First-principles data

Calculations on the (110) surface of Mg2Sc3Cu (P4/mmm) (6.9 Å film) with DFT (LDA) (remark: doubtful: it includes the strain energy of another functional's geometry) yield a surface energy of 1.2 J m-2.